r2SCAN+rVV10 gives adsorbed Mo(CO)6 on clean TiN(100) (adsorbed without dissociation, 0.86/nm²) a net QTAIM charge of the adsorbate of -1.30 e and an adsorbate-induced work-function shift, Δφ of 1.04 eV.
r2SCAN predicts that the fcc Rh(111)–fcc Rh(111) contact with a bcc Mo(110) interlayer 7 monolayers thick (stack listed bottom to top, 6:5:6 surface unit cells, maximum strain 3%, twist between close-packed rows of successive crystals 19° then 19°, leads twinned) (remark: an idealized interface) has an interfacial separation between Mo and the overlying Rh of 2.24 angstrom and a shortest molybdenum–rhodium distance between the molybdenum and the rhodium on top of it of 2.42 angstrom.
r2SCAN+rVV10 on rescaled rev-vdW-DF2 geometries predicts that a layer of atomic O on the Ru/Si-terminated CsCl-type RuSi(110) surface (5.5 O atoms per nm²) (remark: the same calculation in rev-vdW-DF2 missed its lab check on pure metals; the layer reconstructs the surface, and other reconstructions may be lower) has a mean adsorption energy per O atom (O taken from gaseous H2O minus H2, negative if exothermic) of -0.38 eV.
CCSD(T)//ωB97X-D3(BJ) gives the gas-phase dissociative electron attachment e⁻ + MnOF2 → MnOF⁻ + F (remark: not checked against measurements; some of this molecule's thresholds have a large triples correction; spin-contaminated) a thermochemical threshold Eth(0 K) of 1.85 eV.
r2SCAN+rVV10 predicts that zinc blende AlN with Cr on 25% of the cation sites (stress-free, one quasi-random Al36Cr12N48 cell) (remark: an electronic state is unsure) has a mean net Bader charge of Al of 2.49 e, a mean net Bader charge of Cr of 1.53 e and a mean net Bader charge of N of -2.25 e.
PBEsol predicts that HfO2:Sc (Pca2₁, 12.5% cation-site substitution, 3.12% of O sites vacant for charge balance) (0 GPa, one Hf28Sc4O62 quasirandom supercell, spatially uniform +P to −P switching, cross-plane oxygen motion through Pbcm) (remark: not checked against measurements) has a switching barrier Eb of 159.3 meV per formula unit, a ΔE between final and initial polarization states, E_final − E_initial, with dopants kept on their original sites of 6.7 meV per formula unit and a Ps = ΔP/2 along the c axis of 69.4 μC cm⁻².
RPBE//rev-vdW-DF2 predicts that H2 dissociation (H2* → 2 H*) on Rh(111) with 1.3 preadsorbed Cp ligands per nm² (lateral cell area: 1.57 nm²) (remark: it may split as it lands) has a transition-state energy relative to the adsorbed reactant of 0.01 eV.
rev-vdW-DF2 predicts that the reaction Ir(MeCp)(chd)* → Ir(cyclo[CH2CHCHCHCHCH])(MeCp)* + H* on Ir(111) precovered with 5.6 NH per nm² (1.61 nm² cell, chd: 1,3-cyclohexadiene) (remark: this method missed its lab check on clean surfaces' barriers; the layer has a lower arrangement that the search missed; the search may have missed a lower arrangement of the layer; it binds differently on the clean surface) has an ETS(covered) − ETS(clean), both relative to the gas phase of 0.92 eV.
PBEsol at r2SCAN's lattice gives the H_i-Si_Al complex in sapphire (Al2O3) (charge state 0, C1 symmetry) (remark: the structure may be metastable in r2SCAN) a Si–H bond length at the defect of 1.421 angstrom.
r2SCAN gives w-AlN:Sc with Sc at 37.5% of cation sites (0 GPa, Al30Sc18N48 quasirandom supercell, single configuration, one polar domain) an e33 of 2.47 C/m², an e31 of -0.72 C/m², an e15 of -0.23 C/m² and an e31,f of -2.40 C/m².
r2SCAN+rVV10 predicts that Ni-doped monoclinic Hf0.5Zr0.5O2 (P21/c) with Ni on 6.25% of cation sites and charge-compensating vacancies on 3.12% of O sites (unstressed, disorder represented by a single Hf15Zr15Ni2O62 quasirandom cell) has a lattice parameter β of the monoclinic cell of 99.4 °, a cell volume divided by the number of cation sites of 34.53 Å³ and a net spin magnetization per simulation cell (FM initial moments) of 4 μ_B.
r2SCAN gives a Ga atom (bonded to 4 O; 2.49 Å from the defect) at interstitial H (charge +1; as a hydroxyl; nearest metals Ga at 2.3 Å, Ga at 2.5 Å, Ga at 2.5 Å, In at 2.6 Å and Zn at 3.0 Å) in amorphous In-Ga-Zn oxide (In:Ga:Zn = 2:2:1) (remark: not checked against measurements; a learned potential made the glass; without the cell's charged background, about 0.2 eV higher per unit of positive charge; with the core hole its sign may differ) a Ga 1s binding energy shift without final-state effects, relative to the Ga average in the defect-free film of 0.40 eV and a defect-induced initial-state shift in the Ga 1s binding energy of the same atom of 0.26 eV.
B2GP-PLYP-D3(BJ)//ωB97X-D3(BJ) gives the gas-phase dissociative electron attachment e⁻ + SnMe3(CH2SiMe3) → SnMe2(CH2SiMe3) + CH3⁻ (remark: not checked against measurements) a thermochemical threshold Eth(0 K) of 2.96 eV.
ωB97M-V/SMD//B3LYP-D4 gives aqueous-phase rupture of the Si–O linkage by the OH⁻ ion in a silylated oxide or low-permittivity film modeled as the cluster Si(CH3)3-OSi(OH)3 (explicit solvation by 3 further H2O, 1 mol dm⁻³ etchant, by an associative mechanism) (remark: this method missed its lab check) a gas-phase electronic contribution to ΔG‡ at 25 °C of 69.0 kJ mol⁻¹, an implicit solvation term in ΔG‡ (25 °C) of 16.9 kJ mol⁻¹, a ΔZPVE term in ΔG‡ (25 °C) of -6.9 kJ mol⁻¹, a thermal enthalpy contribution to the Gibbs free energy of activation at 25 °C of 0.0 kJ mol⁻¹ and a ΔG‡ − ΔH‡ at 25 °C (entropic term, −TΔS‡) of 0.4 kJ mol⁻¹.
harmonic transition-state theory on optB88-vdW//rev-vdW-DF2 predicts that Mo(CH2CHCH2)* → Mo(CH2CCH2)* + H* on Mo(111) (remark: the same calculation in rev-vdW-DF2 missed its lab check on barriers) has a 200 °C forward rate constant, log10(k/s⁻¹) of 4.9, a 300 °C forward rate constant, log10(k/s⁻¹) of 6.2, a 400 °C forward rate constant, log10(k/s⁻¹) of 7.2 and a log10 of the reverse reaction rate per site in s⁻¹ at unit coverages and 300 °C of 5.4.
PBE0-D3(BJ)//ωB97X-D3(BJ) gives the reactant complex of the gas-phase abstraction YCl3 + SiH3 → YCl2 + SiH3Cl (doublet) (remark: not checked against measurements) a 298 K enthalpy referenced to the isolated reactants of -45.3 kJ mol⁻¹.
LC-ωPBE-D3(BJ)/SMD//B3LYP-D4 predicts that the aqueous cleavage of the Si-Si bond of SiH(GeH3)(SiH3)-SiH3 (a cluster model of SiGe) by OH⁻ (3 further explicit waters, etchant at 1 mol/L, associative path) (remark: this method missed its lab check) has a free energy of the pre-reaction complex with respect to the isolated reactants at 25 °C of 35.1 kJ mol⁻¹, a G_rel of the 1st TS (forming Si–O bond, 25 °C, zero at separated reactants) of 59.7 kJ mol⁻¹, a relative Gibbs energy of intermediate 1 (adduct, 25 °C, separated reactants = 0) of 42.7 kJ mol⁻¹, a relative Gibbs energy of TS2 (Si-Si cleavage, 25 °C, separated reactants = 0) of 81.0 kJ mol⁻¹, a Gibbs free energy of the second intermediate (bond cleaved, new group on the central atom) relative to the separated reactants at 25 °C of 65.5 kJ mol⁻¹ and a relative Gibbs energy of the post-reaction complex (25 °C, separated reactants as zero) of -40.3 kJ mol⁻¹.
r2SCAN+rVV10 on rescaled rev-vdW-DF2 geometries predicts that one Nb-for-Al substitution 5.8 Å deep in RuAl(100) with Al termination (remark: the same calculation in rev-vdW-DF2 missed its lab check on pure metals) has a substitution energy of Nb for Al relative to bulk Nb and bulk Al of -0.27 eV.
rev-vdW-DF2 gives 1,3-cyclohexadiene on the Cu(111) surface (chd: 1,3-cyclohexadiene) (remark: this method missed its lab check) an energy of adsorption (negative = exothermic) of -0.69 eV and a formation energy referenced to gas-phase CH4 and H2 of 5.86 eV.
HSE06 at r2SCAN's lattice predicts that the O_i-As_Si complex in α-quartz SiO2 (No. 154) (charge state 0, C1 symmetry) has an O–As bond length at the defect of 1.720 angstrom.
DD-r2SCAN predicts that vanadium at a substitutional site in diamond (C) (lowest-energy structure taken separately for each charge) has a relaxation volume (charge state -1, electron reservoir at the VBM) of 11.4 Å³, a charge-state -1 relaxation volume, Fermi level pinned to the conduction band edge of 10.5 Å³, a formation energy shift per percent of tensile biaxial (001) strain, q = -1, at EF = EV of -594 meV/% and a formation energy change per unit tensile strain under [110] uniaxial stress, q = -1, EF at the valence band maximum of -294 meV/%.
r2SCAN+rVV10 gives an unsupported 2-cation-layer HfO2 (001) slab cleaved from the monoclinic P21/c phase (adsorbate density 2 H2O/26 Å² on each face) (remark: not checked against measurements) a mean QTAIM charge of the cations in cation plane 1 from the surface (top and bottom averaged) of 2.65 e.
transition-state theory on r2SCAN+rVV10 predicts that the reaction P-O + HF → P-F + H-O of one molecule with one P-O bond in BPSG (Si28B6P4O75 model, Si:B:P = 14:3:2) (at one 1.57 Å bond picked for a low transition state and for a low product, with the attacked P bonded to 4 O, and the leaving O to 1 P and 1 Si at an angle of 151° to the bond) (remark: not checked against measurements; the glass is a bond-switching model; other bonds change too; may be several orders of magnitude too high; the highest of 2 saddles; the H passes by way of another atom; a higher saddle may lie on the way; no tunnelling or back reaction) has a lg k at 25 °C (rate constant k in s⁻¹, reactant molecule already beside the bond) of -4.8 and a log10 per-bond rate (s⁻¹, equilibrated with 1 bar of gas, 25 °C) of -4.8.
PBE0-D3(BJ) gives the gas-phase reaction SiMe3Cl + H2O → SiMe2Cl(OH) + CH4 an enthalpy of reaction at 298 K of -96.9 kJ mol⁻¹ and an entropy of reaction at 298 K and 1 bar of 5 J/(mol K).